DFT results

formula & space group & method & remark & total magnetic moment per atom [μ_B/atom] \\
\hline
PtTe8 & R-3 & r2SCAN+rVV10 & - & 0.00 \\
PdGe11O24 & P-1 & r2SCANh & - & 0.00 \\
Nb7ZnS16 & P2/c & r2SCAN+rVV10 & the magnetic order is undecided & 0.00 \\
barium diazenide (BaN2) & I4/mmm & r2SCAN+rVV10 & - & 0.00 \\
Mg3Pt6Ga2Sb & I4/mmm & r²SCAN & - & 0.00 \\
Zn2Mg5O7 & Cmc2_1 & HSE06 & - & 0.00 \\
Sr4Bi2Se & I-42d & r²SCAN & - & 0.00 \\
Ba8Ca2V6O25 & P3 & r²SCAN & - & 0.00 \\